| crystal | space group | system | functional | result |
|---|---|---|---|---|
| rhenium sulfide selenide (ReSeS) | C2/c | - | vdW-DF-cx | volume 19.6 Å³ per atom |
| PbFCl-type lanthanum fluorosulfide | - | - | HSE | κph at 300 K along the most thermally conductive direction, from the BTE at the HSE06 level 4.19 W/(m·K) |
| Mg₂HgCdS₄ | I4̄2m | (101) surface plane | r²SCAN | surface energy per unit area 0.66 J m⁻² |
| Hf₂ZrN₄ | Fd3̄m | - | r²SCAN | shear modulus 95 GPa; Young's modulus 250 GPa |